{"formula": "Ga4GeSb2Te", "sg": "I-4", "case": "temperature: 600, bands: hse06, carriers: holes, doping: 19", "xc": "strained cells' levels (r2SCAN, without spin-orbit coupling)", "deformation potential E_def of the valence band [eV]": 2.0}
{"formula": "Bi2OF4", "sg": "C2/c", "xc": "strained cells' levels (r2SCAN, without spin-orbit coupling)", "deformation potential E_def of the valence band [eV]": 2.3}
{"formula": "beta-gallium oxide hydroxide", "xc": "strained cells' levels (r2SCAN, without spin-orbit coupling)", "deformation potential E_def of the valence band [eV]": 2.6}
{"formula": "In3AlP4", "sg": "P-43m", "xc": "strained cells' levels (r2SCAN, without spin-orbit coupling)", "deformation potential E_def of the valence band [eV]": 1.7}
{"formula": "Ag2In2Te3S", "sg": "C2", "xc": "strained cells' levels (r2SCAN, without spin-orbit coupling)", "deformation potential E_def of the valence band [eV]": 2.3}
{"formula": "LaZnPO", "sg": "P4/nmm", "xc": "strained cells' levels (r2SCAN, without spin-orbit coupling)", "deformation potential E_def of the valence band [eV]": 3.2}
{"formula": "SrAg2GeS4", "sg": "I222", "xc": "strained cells' levels (r2SCAN, without spin-orbit coupling)", "deformation potential E_def of the valence band [eV]": 3.1}
{"formula": "yttrium sesquiselenide (Y2Se3)", "sg": "Fddd", "xc": "strained cells' levels (r2SCAN, without spin-orbit coupling)", "deformation potential E_def of the valence band [eV]": 1.2}
{"formula": "MgZn2O3", "sg": "Cmc21", "xc": "strained cells' levels (r2SCAN, without spin-orbit coupling)", "deformation potential E_def of the valence band [eV]": 0.8}
{"formula": "Sr4TiN4", "sg": "P-1", "xc": "strained cells' levels (r2SCAN, without spin-orbit coupling)", "deformation potential E_def of the valence band [eV]": 2.6}
{"formula": "Rb2SiAs2", "sg": "Ibam", "xc": "strained cells' levels (r2SCAN, without spin-orbit coupling)", "deformation potential E_def of the valence band [eV]": 1.2}
{"formula": "Bi3ScS6", "sg": "P21/m", "case": "temperature: 900, bands: hse06, carriers: holes, doping: 19", "xc": "strained cells' levels (r2SCAN, without spin-orbit coupling)", "deformation potential E_def of the valence band [eV]": 1.8}
{"formula": "HgZn2Te3", "sg": "Cc", "xc": "strained cells' levels (r2SCAN, without spin-orbit coupling)", "deformation potential E_def of the valence band [eV]": 2.6}
{"formula": "NaSbI4", "sg": "C2/m", "xc": "strained cells' levels (r2SCAN, without spin-orbit coupling)", "deformation potential E_def of the valence band [eV]": 1.1}
{"formula": "chalcopyrite cadmium tin diphosphide", "sg": "I-42d", "xc": "strained cells' levels (r2SCAN, without spin-orbit coupling)", "deformation potential E_def of the valence band [eV]": 1.4}
{"formula": "Mg2ZnTe3", "sg": "Cc", "xc": "strained cells' levels (r2SCAN, without spin-orbit coupling)", "deformation potential E_def of the valence band [eV]": 1.9}